Calculated properties

Calculations on uklonskovite (NaMg(SO4)F·2H2O) with r2SCAN meta-GGA yield a B/G of 1.83, a longitudinal sound velocity vL of 5.76 km s⁻¹, a speed of sound (transverse waves) of 3.24 km s⁻¹, an average elastic wave velocity vm of 3.61 km s⁻¹, a θ_Debye of 505 K and an amorphous limit of the lattice thermal conductivity of 1.5 W/(m·K).
With HSE06 hybrid DFT, we obtain for Mg14MnCrO16 [Pmmm] a largest sphere-integrated Mn moment magnitude of 4.15 μB and a largest sphere-integrated Cr moment magnitude of 3.13 μB.
With r2SCAN meta-GGA, we obtain for Y7Ir2Bi2 [Imm2] a total ms (with SOC) of 1.80 μB per formula unit.
With r2SCAN+rVV10, we obtain for Ca4Sb3 [Pbam] a VB1–VB2 splitting of 0.00 eV.